According to r²SCAN, orthorhombic AgAu5In2 (space group Pbam) has a D(EF) with spin-orbit interaction of 0.30 per eV per atom.
According to r2SCAN+rVV10, monoclinic C6H5BF2O2 (space group P2_1/c) has an energy above the convex hull of 292 meV per atom, a crystal binding energy relative to isolated atoms of 5.21 eV/atom and a mass per unit volume of 1.72 g/cc.
According to r²SCAN, orthorhombic Sn2OBrF (space group Cmme) has a volume per atom of 20.5 A^3/atom.
At the r2SCAN+rVV10 level, cubic Sr4Sb3 (space group I-43d) shows a mean atoms-in-molecules (AIM) basin volume for Sr of 21.4 Å^3 and a mean atoms-in-molecules (AIM) basin volume for Sb of 53.4 Å^3.